First-principles data

* In-Ga-Zn oxide (amorphous, 2:1:1 metal atomic ratio), H atom (neighbours Zn at 1.85 Å (which has 4 O), In at 2.02 Å (5 O), Zn at 2.10 Å (4 O); nearest O at 2.47 and 2.49 Å) at an O vacancy with one H 2.6 Å away (charge -1; as H on metal; the missing O was bonded to 1 In, 1 Ga and 2 Zn; the metals nearest to the vacant site are Ga at 1.6 Å, In at 1.7 Å, Zn at 2.2 Å, Zn at 2.3 Å and Zn at 3.6 Å): LAK on r2SCAN geometries (remark: such values missed their lab check, which had only other elements; a learned potential made the glass; metals trap two of the electrons, and in HSE06 such forms are almost never as stable as charge +1) quadrupolar coupling C_Q(²H) 0.030 MHz, EFG asymmetry parameter η 0.37
* zircon-type HfSiO4, Hf-site Ce: DD-RSH-CAM (remark: not checked against measurements) free-to-bound emission linewidth at 300 K (hole capture in charge state -1) 0.76 eV
* IrAl3 (space group No. 194), decohesion between adjacent (01-12) planes, Na3As-type, cleaved between atomic planes spaced 0.89 Å apart, both surfaces Ir/Al-terminated: DFT (r2SCAN) broken-bond density 43.8 per nm², P-wave modulus perpendicular to the plane 242 GPa
* baddeleyite-type HfO2, defect pair of O-site N and O-site N, 3-fold Hf-coordinated O site (mean distance 2.08 Å) and 3-fold Hf-coordinated O site (mean distance 2.08 Å), total magnetic moment 1 μB for q = +3 and 2 μB for q = +2, metastable configuration for q = +3: DD-r2SCAN (remark: it has rearranged away from the named sites; the spin is unsure; the host also self-traps holes; such values missed their lab check) E_em for hole capture at q = +2 (vertical, if radiative) 0.88 eV, vertical hole photoionization energy of the defect in charge state +3 3.68 eV
* the reaction Hf(N(CH3)2)3(NH3)(Cp)* → Hf(N(CH3)2)3(Cp)* + NH3* on Hf/N-terminated HfN(100): rev-vdW-DF2 (remark: this method puts whole depositions too far uphill) reaction energy with each species adsorbed separately -0.51 eV
* AlN(10-10) with all Al on-top sites singly occupied by OH and all N on-top sites by H, band of the symmetric Hf-N stretch of N bonded to two C and Hf (mixed with the rock of CH3 bonded to N; symmetric N-C stretch of CH3 bonded to N; one mode per cell) at the reacting site after the step O-H* + Hf(NMe2)4 → O-Hf(NMe2)3* + HNMe2, cell covering 0.9 square nanometres: rev-vdW-DF2 (remark: not checked against measurements; the product may have lower forms) IR intensity per cell with the field normal to the surface 4.9 km/mol
* H interstitial at the coincidence interface between tetragonal MoSi2(110) and N-terminated TaN(0001) (WC structure), Γ = 1/0.71 atoms/nm², 4:9 interface supercell, twisted by 0.1°, TaN lattice strained 2.8% and 2.5%: RPBE (remark: the same calculation in r2SCAN missed its lab check; an idealized interface, with no sites tried inside the TaN; the fracture surfaces are metastable) Rice-Wang change in work of separation per solute atom, solute on the MoSi2 fracture surface (negative if embrittling) -0.48 eV
* the reaction AlH3(N(CH3)3)* → AlH3* + N(CH3)3* on Al/Sc-terminated Al3Sc(111) precovered with 6.9 Cl per nm², 1.16 nm² cell: harmonic transition-state theory on rev-vdW-DF2 (remark: this method missed its lab check on clean surfaces' barriers; an adsorbed state may be short-lived; it may split as it lands; only an estimate, as no saddle converged; may be too fast, as any rise to the separated fragments isn't counted) decadic logarithm of the forward rate coefficient in s⁻¹ at 200 °C 6.6, decadic logarithm of the forward rate coefficient in s⁻¹ at 300 °C 7.8, decadic logarithm of the forward rate coefficient in s⁻¹ at 400 °C 8.7